## S diffusion along the coincidence interface of Cu(111) with Si-terminated 3C-SiC(111), matched at 13:9 surface cells, rotated by 13.9°, SiC strained by -1.4% and -1.4%
r²SCAN results
remark: this method missed its lab check; an idealized interface
migration barrier of the pair of substitutional S and a vacancy on Cu sites (along [-101]): 1.38 eV
migration barrier of the pair of substitutional S and a vacancy on Cu sites (along [1-21]): 1.38 eV